Calculations on SrLa2HfO6 [R-3] with HSE06 hybrid DFT yield a lattice constant a of 6.115 Å, a lattice constant c of 14.66 Å, a density of 6.716 g/cm³ and a mean distance to the nearest neighbour of 2.179 Å.

Calculations on monoclinic GaIrCaSrO₆ [Cm, No. 8] with r2SCAN meta-GGA yield a lattice constant a of 9.487 Å, a lattice constant b of 5.477 Å, a lattice constant c of 5.548 Å, a density of 6.884 g/cm³, a mean distance to the nearest neighbour of 2.055 Å and a β of the conventional cell of 125.6 °.